First-principles data

Within HSE06, the lithium–calcium complex (Li_Ga–Ca_Ga) in wurtzite gallium nitride (charge -2, spin 1/2, about Cs symmetry, nucleus: Ga with 4 N at 1.90 to 1.96 Å, 1.9 Å from the atom with the most spin, mean of 2 alike) is found to have a ⁶⁹Ga quadrupole coupling constant of -10.2 MHz, a nuclear quadrupole coupling asymmetry η of 0.52, a Voronoi atomic spin population ρ of -0.005 electrons, a Ns↑ − Ns↓ in the atom's PAW sphere of -0.006 electrons, a p-projected spin magnetization within the atom's PAW sphere of -0.013 electrons and a d-orbital spin population in the atom's PAW sphere of 0.010 electrons.